With r2SCAN with HSE06 band edges, we obtain for interstitial H in CdGa4As4S (R3m) (in the growth that favours it most) a charge-state +1 formation energy (E_F at the VB maximum) of 1.18 eV and a charge-state -1 formation energy (E_F at the VB maximum) of 2.97 eV. With r2SCAN with HSE06 band edges, we obtain for interstitial Mg in Mg2C (Fm-3m) (in the growth that favours it most) (remark: further charges may be stable) a charge-state +2 formation energy (E_F at the VB maximum) of 1.39 eV, a charge-state +1 formation energy (E_F at the VB maximum) of 2.72 eV and a charge-state 0 formation energy (E_F at the VB maximum) of 4.11 eV.